DFT results

compound; symmetry; functional; intraband plasma frequency [eV]; RMS Fermi velocity [×10⁵ m/s]; electrical resistivity times electron MFP [×10⁻¹⁶ Ω m²]; minimum unscreened plasma frequency [eV]; maximum Drude plasma frequency [eV]; ρλ product along the best axis [×10⁻¹⁶ Ω m²]
Sc2Rh5ZnGe2; P4/mbm, #127; r²SCAN; 2.78; 4.91; 32.5; 1.75; 4.13; 15.2
BaAg2Sn2; C2/m, #12; r²SCAN; 5.16; 8.83; 16.7; 4.65; 6.04; 13.4
YSc2Rh4Zn; R-3m, #166; r²SCAN; 4.48; 7.03; 17.6; 4.45; 4.55; 16.9
Ta4VFe3; Pmmm, #47; r²SCAN; 3.26; 2.64; 13.6; 3.00; 3.39; 12.0
Ca3Al2Ge4; C2/m; r²SCAN; 3.18; 5.10; 25.8; 2.33; 4.10; 15.6
Li3Rh2Zn; Fddd, #70; r²SCAN; 3.11; 3.61; 20.8; 2.09; 4.39; 12.0
V3Ni4As4; Pm; r²SCAN; 1.73; 1.89; 35.0; 1.19; 2.20; 25.7
RhPd4Ag; Fddd; r²SCAN; 4.11; 3.88; 14.0; 3.52; 4.86; 9.94
Ba6Pt2P; C2/m, #12; r2SCAN+rVV10; 1.57; 3.22; 66.6; 1.34; 1.69; 59.4
Na3CeSn2S6; C2/m, #12; r²SCAN; 1.43; 1.96; 57.2; 0.53; 1.71; 40.4
Ba10As4O3; I4/mmm, #139; r2SCAN+rVV10; 2.17; 3.49; 39.2; 1.06; 2.54; 28.8
WMo3; Cmmm; r²SCAN; 8.03; 8.82; 7.08; 7.86; 8.17; 6.69
HfNb; P21/m; r²SCAN; 4.83; 3.70; 8.41; 4.32; 5.40; 6.55
PrCu4Al8; I4/mmm; r²SCAN; 4.43; 6.99; 18.4; 4.36; 4.56; 17.0
La4CS3; P2/c, #13; r²SCAN; 3.34; 5.21; 24.4; 2.73; 3.66; 20.7
SrTa2Ir2; I4/mmm, #139; r²SCAN; 3.94; 4.83; 16.3; 2.94; 4.36; 13.8
Cs2ScTe3O12; R-3m, #166; r²SCAN; 1.03; 1.39; 66.8; 0.73; 1.45; 36.4
BaMgPdAu; R3m; r²SCAN; 3.98; 7.42; 24.2; 2.65; 4.49; 20.0
MgCr4O8; R-3m, #166; r2SCAN+U; 0.67; 1.23; 148; 0.05; 0.81; 99.2
Y5Rh2Ga; I4/mcm, #140; r²SCAN; 2.36; 2.56; 24.3; 2.20; 2.65; 19.4
V4AlC2Sb; P-6m2, #187; r²SCAN; 3.12; 2.86; 15.8; 1.55; 3.66; 11.8
TaMoC; P3m1, #156; r²SCAN; 5.34; 6.46; 11.6; 5.14; 5.71; 10.7
MgAu6Zn12; R-3, #148; r²SCAN; 5.57; 8.87; 14.9; 5.27; 6.13; 12.7
Mg3GaSn2; C2/c, #15; r²SCAN; 6.40; 9.74; 12.5; 5.51; 7.64; 9.04
Cs3Na2HgF9; P-3m1, #164; r²SCAN; 0.44; 0.47; 133; 0.27; 0.50; 106
Ni4SnAs3; Imm2, #44; r²SCAN; 5.25; 6.25; 11.7; 4.65; 5.69; 10.3
CePtSn; Pnma, #62; r²SCAN; 2.04; 2.23; 29.6; 1.76; 2.24; 23.3
BaPtAuSb2; P21/m; r2SCAN+rVV10; 3.97; 6.86; 22.9; 2.86; 4.56; 17.7
Ti3Au4In; P4/mmm; r²SCAN; 4.14; 4.24; 13.3; 3.35; 4.48; 12.2
Hf6AlSn; P4/mmm, #123; r²SCAN; 2.99; 3.04; 18.5; 2.54; 3.19; 16.4
Zr4Ni2S; C2/m, #12; r²SCAN; 3.27; 3.50; 17.0; 2.38; 4.09; 11.7
HgSnSe; P3m1, #156; r2SCAN+rVV10; 1.41; 3.87; 107; 1.31; 1.59; 95.6